Computed values

formula, symmetry, system, functional, remark, result, measured
half-Heusler FeVSb, -, -, PBE, -, atomic volume 16.2 Å^3/atom, -
InLiTe2, P3m1, +1.5% isotropic strain within the (0001) plane, PBEsol, -, unit-cell edge length a 4.575 Å; unit-cell edge length c 7.190 Å; volumetric mass density 4.803 g cm⁻³; nearest-neighbor distance averaged over all atoms 2.730 Å; shortest Te nearest-neighbour distance 2.666 Å; longest Te bond length in the first coordination shell 2.919 Å, "unstrained InLiTe2 (tetragonal, I-42d): density 4.87 g/cm³"
ordered Ge0.25Si0.75, P2/m, -, PBEsol, -, atomic volume 20.6 Å^3/atom, -
ordered Mg0.75Zn0.25S, P3m1, -, LDA, -, volumetric mass density 2.622 g cm⁻³; nearest-neighbor distance averaged over all atoms 2.374 Å; unit-cell edge length a 3.904 Å; unit-cell edge length c 12.78 Å; average S-site bond length (4 nearest neighbors) 2.393 Å, -
Ag7Li, Fm-3m, -, LDA, -, volumetric mass density 10.05 g cm⁻³; nearest-neighbor distance averaged over all atoms 2.813 Å; unit-cell edge length a 7.956 Å; average Ag-site bond length (12 nearest neighbors) 2.813 Å, -
ReSSe, -, "sheet, on the lattice of WSSe", LDA, doubtful, workfunction 4.50 eV, -
Ga2Se3, R-3c, -, SevenNet-l3i5 (machine-learned potential), -, ΔH_f -0.37 eV per atom, "Ga2Se3 (cubic, F-43m): formation enthalpy -408.8 kJ/mol (298 K)"
Cu2PbGeSe4, I-4, -, PET-OMAD-S (machine-learned potential), -, C11 63.65 GPa; C12 51.10 GPa; C13 50.90 GPa; C33 70.02 GPa; C44 -22.42 GPa, -
Si3C5, P-43m, -1.5% isotropic strain within the (001) plane, SevenNet-l3i5 (machine-learned potential), -, wavenumber of the lowest-lying optical phonon at the Brillouin zone centre (negative if imaginary) 363.4 cm⁻¹, -
CuCoLa2Sb4, P-4m2, +1.5% isotropic strain within the (001) plane, PBEsol, -, lattice strain perpendicular to the (001) planes -1.412 %, -
zinc-blende BeS, F-43m, -, PBE, -, one-third of the trace of the high-frequency dielectric tensor 5.262; static refractive index n(0) averaged over directions 2.294; n_e − n_o 0.000, -
ordered AlP0.5As0.5, R3m, +1.5% axial strain in the [11-20] direction, SevenNet-l3i5+D3(BJ) (machine-learned potential), -, atomic volume 21.5 Å^3/atom, -